We ran DFT (PBEsol) on Ti diffusion along the (10-13)[1-210] symmetric tilt grain boundary in hcp Ru (remark: the same calculation in r2SCAN missed its lab check) and found that its energy of the segregated solute minus that at its most stable site in bulk Ru is -0.44 eV.